Computed values

gaseous HfMe(OMe), name: methoxo(methyl)hafnium
functional: G0W0@ωB97X-D3(BJ)//ωB97X-D3(BJ)
remark: not checked against measurements
negative of the energy of occupied level 1 relative to vacuum, counted from the highest, degenerate levels grouped: 6.4 eV
negative of the energy of occupied level 2 relative to vacuum, counted from the highest, degenerate levels grouped: 9.9 eV
negative of the energy of occupied level 3 relative to vacuum, counted from the highest, degenerate levels grouped: 11.3 eV
negative of the energy of occupied level 4 relative to vacuum, counted from the highest, degenerate levels grouped: 13.7 eV
negative of the energy of occupied level 5 relative to vacuum, counted from the highest, degenerate levels grouped: 15.7 eV
negative of the energy of occupied level 6 relative to vacuum, counted from the highest, degenerate levels grouped: 15.8 eV

gaseous BHEt2, name: diethylborane
functional: G0W0@ωB97X-D3(BJ)//ωB97X-D3(BJ)
negative of the energy of occupied level 1 relative to vacuum, counted from the highest, degenerate levels grouped: 10.9 eV
negative of the energy of occupied level 2 relative to vacuum, counted from the highest, degenerate levels grouped: 11.2 eV
negative of the energy of occupied level 3 relative to vacuum, counted from the highest, degenerate levels grouped: 12.6 eV
negative of the energy of occupied level 4 relative to vacuum, counted from the highest, degenerate levels grouped: 13.0 eV
negative of the energy of occupied level 5 relative to vacuum, counted from the highest, degenerate levels grouped: 14.1 eV
negative of the energy of occupied level 6 relative to vacuum, counted from the highest, degenerate levels grouped: 15.0 eV

gaseous SiCl3(acac), name: (acetylacetonato)trichlorosilane
functional: G0W0@ωB97X-D3(BJ)//ωB97X-D3(BJ)
negative of the energy of occupied level 1 relative to vacuum, counted from the highest, degenerate levels grouped: 10.1 eV
negative of the energy of occupied level 2 relative to vacuum, counted from the highest, degenerate levels grouped: 10.4 eV
negative of the energy of occupied level 3 relative to vacuum, counted from the highest, degenerate levels grouped: 10.4 eV
negative of the energy of occupied level 4 relative to vacuum, counted from the highest, degenerate levels grouped: 11.3 eV
negative of the energy of occupied level 5 relative to vacuum, counted from the highest, degenerate levels grouped: 11.5 eV
negative of the energy of occupied level 6 relative to vacuum, counted from the highest, degenerate levels grouped: 11.5 eV

gaseous TaO(OH), name: hydroxooxotantalum
functional: G0W0@ωB97X-D3(BJ)//ωB97X-D3(BJ)
remark: not checked against measurements; spin-contaminated
negative of the energy of occupied level 1 relative to vacuum, counted from the highest, degenerate levels grouped: 7.7 eV
negative of the energy of occupied level 2 relative to vacuum, counted from the highest, degenerate levels grouped: 12.2 eV
negative of the energy of occupied level 3 relative to vacuum, counted from the highest, degenerate levels grouped: 12.3 eV
negative of the energy of occupied level 4 relative to vacuum, counted from the highest, degenerate levels grouped: 12.5 eV
negative of the energy of occupied level 5 relative to vacuum, counted from the highest, degenerate levels grouped: 13.4 eV
negative of the energy of occupied level 6 relative to vacuum, counted from the highest, degenerate levels grouped: 13.9 eV

gaseous PHCl2, name: dichlorophosphine
functional: G0W0@ωB97X-D3(BJ)//ωB97X-D3(BJ)
negative of the energy of occupied level 1 relative to vacuum, counted from the highest, degenerate levels grouped: 10.3 eV
negative of the energy of occupied level 2 relative to vacuum, counted from the highest, degenerate levels grouped: 11.9 eV
negative of the energy of occupied level 3 relative to vacuum, counted from the highest, degenerate levels grouped: 12.4 eV
negative of the energy of occupied level 4 relative to vacuum, counted from the highest, degenerate levels grouped: 13.8 eV
negative of the energy of occupied level 5 relative to vacuum, counted from the highest, degenerate levels grouped: 15.0 eV
negative of the energy of occupied level 6 relative to vacuum, counted from the highest, degenerate levels grouped: 15.3 eV

gaseous GeH3(tBu), name: (tert-butyl)germane
functional: G0W0@ωB97X-D3(BJ)//ωB97X-D3(BJ)
negative of the energy of occupied level 1 relative to vacuum, counted from the highest, degenerate levels grouped: 10.0 eV
negative of the energy of occupied level 2 relative to vacuum, counted from the highest, degenerate levels grouped: 11.8 eV
negative of the energy of occupied level 3 relative to vacuum, counted from the highest, degenerate levels grouped: 12.1 eV
negative of the energy of occupied level 4 relative to vacuum, counted from the highest, degenerate levels grouped: 13.3 eV
negative of the energy of occupied level 5 relative to vacuum, counted from the highest, degenerate levels grouped: 13.9 eV
negative of the energy of occupied level 6 relative to vacuum, counted from the highest, degenerate levels grouped: 15.2 eV

gaseous GeCl3(NH2), name: aminotrichlorogermane
functional: G0W0@ωB97X-D3(BJ)//ωB97X-D3(BJ)
negative of the energy of occupied level 1 relative to vacuum, counted from the highest, degenerate levels grouped: 11.1 eV
negative of the energy of occupied level 2 relative to vacuum, counted from the highest, degenerate levels grouped: 11.9 eV
negative of the energy of occupied level 3 relative to vacuum, counted from the highest, degenerate levels grouped: 12.2 eV
negative of the energy of occupied level 4 relative to vacuum, counted from the highest, degenerate levels grouped: 12.6 eV
negative of the energy of occupied level 5 relative to vacuum, counted from the highest, degenerate levels grouped: 12.7 eV
negative of the energy of occupied level 6 relative to vacuum, counted from the highest, degenerate levels grouped: 14.4 eV

gaseous GaH2Et, name: ethyldihydridogallium
functional: G0W0@ωB97X-D3(BJ)//ωB97X-D3(BJ)
negative of the energy of occupied level 1 relative to vacuum, counted from the highest, degenerate levels grouped: 10.0 eV

gaseous dmamp, name: 1-dimethylamino-2-methyl-2-propoxyl radical
functional: G0W0@ωB97X-D3(BJ)//ωB97X-D3(BJ)
remark: not checked against measurements
negative of the energy of occupied level 1 relative to vacuum, counted from the highest, degenerate levels grouped: 8.2 eV
negative of the energy of occupied level 2 relative to vacuum, counted from the highest, degenerate levels grouped: 8.4 eV
negative of the energy of occupied level 3 relative to vacuum, counted from the highest, degenerate levels grouped: 9.3 eV
negative of the energy of occupied level 4 relative to vacuum, counted from the highest, degenerate levels grouped: 9.9 eV
negative of the energy of occupied level 5 relative to vacuum, counted from the highest, degenerate levels grouped: 11.0 eV
negative of the energy of occupied level 6 relative to vacuum, counted from the highest, degenerate levels grouped: 12.3 eV

gaseous RuCpCl, name: chloro(cyclopentadienyl)ruthenium
functional: G0W0@ωB97X-D3(BJ)//ωB97X-D3(BJ)
remark: not checked against measurements
negative of the energy of occupied level 1 relative to vacuum, counted from the highest, degenerate levels grouped: 8.1 eV
negative of the energy of occupied level 2 relative to vacuum, counted from the highest, degenerate levels grouped: 8.3 eV
negative of the energy of occupied level 3 relative to vacuum, counted from the highest, degenerate levels grouped: 10.3 eV
negative of the energy of occupied level 4 relative to vacuum, counted from the highest, degenerate levels grouped: 11.1 eV
negative of the energy of occupied level 5 relative to vacuum, counted from the highest, degenerate levels grouped: 11.2 eV
negative of the energy of occupied level 6 relative to vacuum, counted from the highest, degenerate levels grouped: 11.9 eV

gaseous GeCl3(NEt2), name: trichloro(diethylamino)germane
functional: G0W0@ωB97X-D3(BJ)//ωB97X-D3(BJ)
negative of the energy of occupied level 1 relative to vacuum, counted from the highest, degenerate levels grouped: 9.3 eV
negative of the energy of occupied level 2 relative to vacuum, counted from the highest, degenerate levels grouped: 11.7 eV
negative of the energy of occupied level 3 relative to vacuum, counted from the highest, degenerate levels grouped: 11.8 eV
negative of the energy of occupied level 4 relative to vacuum, counted from the highest, degenerate levels grouped: 11.9 eV
negative of the energy of occupied level 5 relative to vacuum, counted from the highest, degenerate levels grouped: 12.4 eV
negative of the energy of occupied level 6 relative to vacuum, counted from the highest, degenerate levels grouped: 12.8 eV

gaseous CuH(acac), name: (acetylacetonato)hydridocopper
functional: G0W0@ωB97X-D3(BJ)//ωB97X-D3(BJ)
remark: not checked against measurements
negative of the energy of occupied level 1 relative to vacuum, counted from the highest, degenerate levels grouped: 9.0 eV
negative of the energy of occupied level 2 relative to vacuum, counted from the highest, degenerate levels grouped: 9.4 eV
negative of the energy of occupied level 3 relative to vacuum, counted from the highest, degenerate levels grouped: 9.9 eV
negative of the energy of occupied level 4 relative to vacuum, counted from the highest, degenerate levels grouped: 10.4 eV
negative of the energy of occupied level 5 relative to vacuum, counted from the highest, degenerate levels grouped: 10.9 eV
negative of the energy of occupied level 6 relative to vacuum, counted from the highest, degenerate levels grouped: 11.3 eV

gaseous MnCp(CO)(N2), name: carbonyl(cyclopentadienyl)(dinitrogen)manganese
functional: G0W0@ωB97X-D3(BJ)//ωB97X-D3(BJ)
remark: not checked against measurements; a ground state's spin is unsure
negative of the energy of occupied level 1 relative to vacuum, counted from the highest, degenerate levels grouped: 6.6 eV
negative of the energy of occupied level 2 relative to vacuum, counted from the highest, degenerate levels grouped: 6.9 eV
negative of the energy of occupied level 3 relative to vacuum, counted from the highest, degenerate levels grouped: 7.2 eV
negative of the energy of occupied level 4 relative to vacuum, counted from the highest, degenerate levels grouped: 7.9 eV
negative of the energy of occupied level 5 relative to vacuum, counted from the highest, degenerate levels grouped: 8.1 eV
negative of the energy of occupied level 6 relative to vacuum, counted from the highest, degenerate levels grouped: 8.4 eV

gaseous MoCl2(OH), name: dichloro(hydroxo)molybdenum
functional: G0W0@ωB97X-D3(BJ)//ωB97X-D3(BJ)
remark: not checked against measurements
negative of the energy of occupied level 1 relative to vacuum, counted from the highest, degenerate levels grouped: 9.1 eV
negative of the energy of occupied level 2 relative to vacuum, counted from the highest, degenerate levels grouped: 9.2 eV
negative of the energy of occupied level 3 relative to vacuum, counted from the highest, degenerate levels grouped: 9.6 eV
negative of the energy of occupied level 4 relative to vacuum, counted from the highest, degenerate levels grouped: 11.8 eV
negative of the energy of occupied level 5 relative to vacuum, counted from the highest, degenerate levels grouped: 12.0 eV
negative of the energy of occupied level 6 relative to vacuum, counted from the highest, degenerate levels grouped: 12.2 eV

gaseous Mo(EtCp)(CO), name: carbonyl(ethylcyclopentadienyl)molybdenum
functional: G0W0@ωB97X-D3(BJ)//ωB97X-D3(BJ)
remark: not checked against measurements
negative of the energy of occupied level 1 relative to vacuum, counted from the highest, degenerate levels grouped: 6.5 eV
negative of the energy of occupied level 2 relative to vacuum, counted from the highest, degenerate levels grouped: 6.6 eV
negative of the energy of occupied level 3 relative to vacuum, counted from the highest, degenerate levels grouped: 6.9 eV
negative of the energy of occupied level 4 relative to vacuum, counted from the highest, degenerate levels grouped: 7.1 eV
negative of the energy of occupied level 5 relative to vacuum, counted from the highest, degenerate levels grouped: 9.2 eV
negative of the energy of occupied level 6 relative to vacuum, counted from the highest, degenerate levels grouped: 9.5 eV

gaseous BMe2(SiMe3), name: dimethyl(trimethylsilyl)borane
functional: G0W0@ωB97X-D3(BJ)//ωB97X-D3(BJ)
negative of the energy of occupied level 1 relative to vacuum, counted from the highest, degenerate levels grouped: 9.2 eV
negative of the energy of occupied level 2 relative to vacuum, counted from the highest, degenerate levels grouped: 10.7 eV
negative of the energy of occupied level 3 relative to vacuum, counted from the highest, degenerate levels grouped: 11.5 eV
negative of the energy of occupied level 4 relative to vacuum, counted from the highest, degenerate levels grouped: 13.5 eV
negative of the energy of occupied level 5 relative to vacuum, counted from the highest, degenerate levels grouped: 13.9 eV
negative of the energy of occupied level 6 relative to vacuum, counted from the highest, degenerate levels grouped: 14.2 eV